DFT results

According to r²SCAN, Cu3Mo13 (Amm2) ([100], [001] shear strain component = +0.75%) has a N(E) within ~0.4 eV of E_F of 0.769 states/eV per atom, a strain energy of 0.270 meV per atom and a shear stress of 0.770 GPa.
According to HSE, Cs2NiBr5 (P4/mmm) (remark: doubtful) has a harmonic average of the effective mass of holes over crystal directions of 1.257 m_0.
According to SevenNet-l3i5 (machine-learned potential), Co2Ir2CuRu2 (Pm) has a compression modulus of 230 GPa.
At the DFT-LDA level, InAl4PAs4 (R3m) shows a harmonic average of the effective mass of holes over crystal directions of 0.243 m_0.
According to rVV10, C6H8Cl2N2Ni (P2/c) has an average electron effective mass of 2.07 m_0.
According to GGA-PBEsol, WCo3 (R-3m) has a ΔE_f of -0.13 eV/atom.
According to r²SCAN, PbCd3S4 (Pm) has a harmonic average of the effective mass of holes over crystal directions of 0.885 m_0.
At the MACE-MPA-0 (machine-learned potential) level, Ag12Sn2BiP (I4/mmm) shows a lowest optical phonon frequency at Γ (imaginary shown as negative) of 40.13 cm^-1.
According to HSEsol, Rh5Ni3 (I-4m2) has a magnetization M of 0.98 μB/atom.
According to DFT-LDA, Au2Cu3NiSn2 (Amm2) has a theoretical E_gap of 0.00 eV.
At the PET-OMAD-S+D3(BJ) (machine-learned potential) level, In3GaAl3P7 (R3m) shows a compression modulus of 78 GPa.
According to GGA-PBEsol, Al3As2Sb (P-3m1) has a N(E) within ~0.2 eV of E_F of 0.323 states/eV per atom.
According to r²SCAN, Mg2Cd2S3Se (Cmm2) has an elastic-constant Debye temperature T_D of 253.4 K.
According to MACE-MPA-0 (machine-learned potential), Ba3ZnO4 (R-3c) has a lowest optical phonon frequency at Γ (imaginary shown as negative) of 52.68 cm^-1.
At the optPBE-vdW level, CrBrI2 (Amm2) (remark: not the ground state) shows a V/N of 34.9 Å³ per atom.
At the WC level, K2TiBr4I2 (C2/m) (at 1.5 GPa) shows a harmonic average of the effective mass of holes over crystal directions of 0.950 m_0.